Computed values

| Formula | Symmetry | Case | Method | Largest shift of a host atom [Å] |
|---|---|---|---|---|
| CeAs | Fm-3m | neutral O interstitial, 32-atom cell | PBEsol | 0.290 |